r2SCAN+rVV10 predicts that bis(ethylcyclopentadienyl)ruthenium adsorbed on a full inhibitor layer of (3-aminopropyl)triethoxysilane (bound by APTES + H* → SiC7H18NO2* + C2H6O; 1.4 per nm²) on amorphous SiO2 with 4.1 OH per nm² (1.45 nm² cell) (remark: not checked against measurements; one patch of a glass that a learned potential made; the slab has a lower form) has a molecular adsorption energy (negative if bound) of -0.87 eV.